Computed values

When C4NbTa2Ti in P4mm, no. 99 is calculated with PET-OMAD-S (machine-learned potential), the single-crystal elastic constant C44 is 121.8 GPa, the Voigt-Reuss-Hill Poisson ratio ν_VRH is 0.263, the longitudinal sound speed in the polycrystalline material is 6.872 km s⁻¹, the transverse sound velocity vt of the polycrystalline aggregate is 3.899 km s⁻¹ and the Debye characteristic temperature from elastic data is 585.2 K.
When InPO4 in I-4 is calculated with PBEsol, the min. optical phonon freq. at Γ (imag. as negative) is 99.02 cm^-1, the direction-averaged optical dielectric constant is 2.542, the long-wavelength index of refraction (isotropic average) is 1.594 and the signed birefringence (nε − nω) is 0.014. In the lab, InPO4 (orthorhombic, Cmcm) shows a refractive index of 1.608 (least principal value).
When a neutral vacant Sn site in HfO4Sn in I-4m2, no. 119 (30-site supercell) is calculated with HSE06, the calculated highest occupied to lowest unoccupied eigenvalue gap is 2.423 eV, the total spin magnetic moment of the cell is 4 μB and the highest spin moment of any atom is 0.670 μB.
When H2SSeY2(11-20) in P-3m1, no. 164 (7.5-Å-thick slab) is calculated with WC (remark: doubtful: it includes the strain energy of another functional's geometry), the specific surface energy is 1.12 J m-2.
We ran HSE06 on a neutral P-on-As antisite defect (next to 4 Nb and 2 Ta) in As3Nb4P3Ta2 in C2, no. 5 (supercell size: 36 atoms, reference: pure elements) (remark: doubtful: it includes the strain energy of another functional's geometry) and found that its E_f is -0.58 eV.
We ran r2SCAN on AlNb3Ru4(1 1 0) in P4/mmm, no. 123 (10.8-Å-thick slab) and found that its mean nearest-neighbor separation is 2.606 angstrom, its slab thickness between the outermost nuclei is 9.137 angstrom and its shortest interatomic distance is 2.463 angstrom.
We ran r2SCAN on a Hf substitutional on Sc (next to 8 Ag) in Ag4RhSc5 in P4/mmm, no. 123 (1/20 substitution) and found that its substitution energy is 0.88 eV.
When the (100) surface of Ru2CoAl3 in P4/nmm (8.3 Å film) is calculated with HISS, the electron work function is 4.86 eV.